Computed values

Q: What does MACE-MPA-0+D3(BJ) (machine-learned potential) give for tetragonal SrTiO3 in I4/mcm (-1% biaxial strain in the (001) plane)?
A: The lowest ω_opt(Γ) (< 0 if imaginary) is -106.1 cm⁻¹.

Task: estimate the MACE-MPA-0 (machine-learned potential) result for orthorhombic MnFePd3Ni3 in Amm2.
Answer: lowest ω_opt(Γ) (< 0 if imaginary) 98.03 cm⁻¹

Task: estimate the MACE-MPA-0 (machine-learned potential) result for B2 AuZn (sheared by +3% between the [001] and [110] axes).
Answer: lowest ω_opt(Γ) (< 0 if imaginary) 113.2 cm⁻¹

Task: estimate the PBE result for a free-standing 2D crystal of WSe2 (isotropic in-plane strain of +2%).
Answer: lowest ω_opt(Γ) (< 0 if imaginary) 165.1 cm⁻¹

Q: What does PET-MAD-S 1.6 (machine-learned potential) give for In4AlP3Sb2 in R3m?
A: The lowest ω_opt(Γ) (< 0 if imaginary) is 29.94 cm⁻¹.

Task: estimate the PET-OMat-S (machine-learned potential) result for orthorhombic Mn3Co2PtGe6 in Cmmm.
Answer: lowest ω_opt(Γ) (< 0 if imaginary) -134.6 cm⁻¹

Q: What does r2SCAN give for B1 GeC ((001) biaxial strain, ε = -3%)?
A: The lowest ω_opt(Γ) (< 0 if imaginary) is -297.6 cm⁻¹.

Task: estimate the PBEsol result for PdAuSn8 in C222.
Answer: lowest ω_opt(Γ) (< 0 if imaginary) 39.05 cm⁻¹

Q: What does SevenNet-0+D3(BJ) (machine-learned potential) give for trigonal WSeTe in P-3m1 ((0001) biaxial strain, ε = -1%)?
A: The lowest ω_opt(Γ) (< 0 if imaginary) is 16.95 cm⁻¹.

Q: What does rev-vdW-DF2 give for hexagonal-diamond Ge ((0001) biaxial strain, ε = +3.6%)?
A: The lowest ω_opt(Γ) (< 0 if imaginary) is 46.26 cm⁻¹.

Task: estimate the PBE result for rhombohedral InSc5N6 in R32.
Answer: lowest ω_opt(Γ) (< 0 if imaginary) 143.8 cm⁻¹

Task: estimate the PBE result for Be3ZnO4 in Amm2 (+0.75% uniaxial strain along [010]).
Answer: lowest ω_opt(Γ) (< 0 if imaginary) 112.7 cm⁻¹

Q: What does PBE give for SnP in I4mm (-1% biaxial strain in the (001) plane)?
A: The lowest ω_opt(Γ) (< 0 if imaginary) is 205.3 cm⁻¹.

Task: estimate the AM05 result for rhombohedral BePbSSe in R3m (remark: doubtful: it relaxed to a cell whose proportions differ from the given one's by over 8%).
Answer: lowest ω_opt(Γ) (< 0 if imaginary) 70.29 cm⁻¹

Task: estimate the PBE result for BaPbTi2O6 in P4mm.
Answer: lowest ω_opt(Γ) (< 0 if imaginary) 83.99 cm⁻¹, mean electronic dielectric constant ε_∞ 5.627, directionally averaged long-wavelength refractive index 2.372 and birefringence Δn (n_e − n_o) -0.145

Q: What does MACE-MPA-0 (machine-learned potential) give for L12 NbRu3 (5 GPa)?
A: The lowest ω_opt(Γ) (< 0 if imaginary) is 78.19 cm⁻¹.

Task: estimate the PET-MAD-S 1.6 (machine-learned potential) result for cubic Hg3Bi2 in Pn-3m.
Answer: lowest ω_opt(Γ) (< 0 if imaginary) -25.27 cm⁻¹

Task: estimate the PET-OMAD-S (machine-learned potential) result for trigonal Mg2ZnO3 in P-3m1 (+2% strain along the [0001] axis, no transverse cell relaxation).
Answer: lowest ω_opt(Γ) (< 0 if imaginary) 134.4 cm⁻¹

Q: What does rev-vdW-DF2 give for GeZnO2 in P4mm?
A: The lowest ω_opt(Γ) (< 0 if imaginary) is 56.20 cm⁻¹.

Q: What does GFN1-xTB (tight binding) give for anatase TiO2 in I41/amd (+2% uniaxial deformation along [001])?
A: The lowest ω_opt(Γ) (< 0 if imaginary) is -105.3 cm⁻¹.

Task: estimate the PET-OMat-S (machine-learned potential) result for tetragonal ScGa2AlN4 in P-42m.
Answer: lowest ω_opt(Γ) (< 0 if imaginary) 180.4 cm⁻¹

Q: What does SevenNet-0+D3(BJ) (machine-learned potential) give for a sheet of ZrS2 (-1% biaxial strain in its plane)?
A: The lowest ω_opt(Γ) (< 0 if imaginary) is 171.4 cm⁻¹.

Task: estimate the MACE-MPA-0+D3(BJ) (machine-learned potential) result for hexagonal ScBi2AlO6 in P-6m2.
Answer: lowest ω_opt(Γ) (< 0 if imaginary) 50.57 cm⁻¹

Q: What does PBEsol give for orthorhombic Y2Ni8GaAl in Cmmm?
A: The lowest ω_opt(Γ) (< 0 if imaginary) is 95.76 cm⁻¹.

Q: What does r2SCAN give for cubic Na3Hg in Fm-3m?
A: The lowest ω_opt(Γ) (< 0 if imaginary) is 63.26 cm⁻¹.

Task: estimate the PBE result for SnSi4C5 in R3m (at 12 GPa).
Answer: lowest ω_opt(Γ) (< 0 if imaginary) 97.11 cm⁻¹

Task: estimate the MACE-MPA-0 (machine-learned potential) result for cubic ordered PbSe0.25S0.75 in Pm-3m.
Answer: lowest ω_opt(Γ) (< 0 if imaginary) -35.47 cm⁻¹

Q: What does PBE+D3(BJ) give for In4Se3S in P3m1?
A: The lowest ω_opt(Γ) (< 0 if imaginary) is 15.46 cm⁻¹.

Q: What does PET-OMat-S (machine-learned potential) give for hexagonal ZnCo6P4 in P-6m2?
A: The lowest ω_opt(Γ) (< 0 if imaginary) is 104.6 cm⁻¹.

Task: estimate the SevenNet-l3i5 (machine-learned potential) result for Y2Sc2GaN5 in R3m.
Answer: lowest ω_opt(Γ) (< 0 if imaginary) 80.37 cm⁻¹

Q: What does PBEsol give for tetragonal TaCo2Al in P4/mmm?
A: The lowest ω_opt(Γ) (< 0 if imaginary) is 144.1 cm⁻¹.

Task: estimate the PBE+D3(BJ) result for 1T-HfS2 in P-3m1 ((0001) biaxial strain, ε = -2%).
Answer: lowest ω_opt(Γ) (< 0 if imaginary) 158.7 cm⁻¹